Computed values

| formula | case | method | remark | result |
|---|---|---|---|---|
| Ge | substitutional molybdenum, uncharged, 2 unpaired e⁻ | HSE06 (partly with r²SCAN force constants) + T-matrix and Boltzmann transport | the same calculation in r2SCAN missed its lab check; leaves out scattering by the defect's spin or reorientation; from a small supercell, whose images affect the defect strongly | number density of defects degrading the 300 K lattice thermal conductivity by 10% 1.1e+19 per cm³; number density of defects degrading the 300 K lattice thermal conductivity by 50% 2.6e+20 per cm³ |
| XeF2 adsorbate on non-crystalline Al2O3 with an areal density of 7.2 OH groups per nm² | coverage 0.90 per nm², reacted: split into Xe (unbound) and 2 × F (on Al), 2 Xe-F bonds opened | rev-vdW-DF2//r²SCAN+rVV10 | not checked against measurements; one small patch, and a learned potential made the glass; the surface is metastable, as it has a lower form; other products may be lower | energy of reactive adsorption from the gas phase, negative for exothermic adsorption -1.65 eV |
| bare Ru(0001) | tetrakis(dimethylamido)hafnium adsorbed on a full inhibitor layer of diethyl sulfide (bound by Et2S → C2H5S* + C2H5*; 2.5 per nm²), less one molecule per cell,, 1.57 nm² cell | optB88-vdW//r²SCAN+rVV10 | not checked against measurements | molecular adsorption energy, E(surface + molecule) − E(surface) − E(molecule) -1.36 eV |
| Br⁻ + Ir(CO) dissociation channel of isolated IrBr(CO)⁻ | - | ωB97M-V//ωB97X-D3(BJ) | not checked against measurements | dissociation energy at 0 K 2.85 eV |
| In-Ga-Zn oxide (amorphous, 5:1:3 metal atomic ratio) | O atom (bonded to 3 In; 1.51 Å from the defect) at interstitial H (charge -1; as a hydroxyl; nearest metals Zn at 2.4 Å, In at 2.6 Å, In at 2.7 Å, In at 2.7 Å and In at 2.8 Å) | HSE06 on r²SCAN geometries | such values missed their lab check; a learned potential made the glass; it may ionize in a larger cell; metals trap two of the electrons, and in HSE06 such forms are almost never as stable as charge +1 | NQCC C_Q for ¹⁷O 3.93 MHz |
| decomposition of CH3N* into CH2N* and H* over Si/Ti-terminated TiSi2(131) in the C54 phase (lattice constants ordered a < b < c) | - | optB88-vdW//rev-vdW-DF2 | the same calculation in rev-vdW-DF2 missed its lab check | forward activation barrier from the adsorbed reactant 0.81 eV |
| In-Ga-Zn oxide (amorphous, 4:2:3 metal atomic ratio) | Zn atom (bonded to 5 O; 3.69 Å from the defect) at an O vacancy (charge 0; the missing O was bonded to 4 In; nearest metals In at 2.2 Å, In at 2.2 Å, In at 2.4 Å, In at 2.4 Å and In at 3.1 Å) | r²SCAN | such values missed their lab check; a learned potential made the glass | nuclear quadrupole coupling constant C_Q of ⁶⁷Zn 18.5 MHz; quadrupole asymmetry parameter η 0.48 |
| hydroxylated beta-Ga2O3 (010) surface with 5.8 terminal and 5.8 bridging OH groups per square nanometre | reaction O-H* + Zr(NMe2)4 → O-Zr(NMe2)3* + HNMe2 (first ligand exchange), slab model with a 1.37 nm² lateral cell | rev-vdW-DF2//r²SCAN+rVV10 | not checked against measurements | reaction energy for the lowest-energy site found, between separated reactants and separated products -1.99 eV |